DFT results

1. Ta2C in P-3m1, F migration by the interstitial mechanism: r²SCAN+rVV10 on rescaled r²SCAN geometries (remark: not checked against measurements) diffusion barrier in the (001) plane without zero-point correction 1.81 eV, diffusion barrier in the (001) plane with r2SCAN zero-point correction 1.78 eV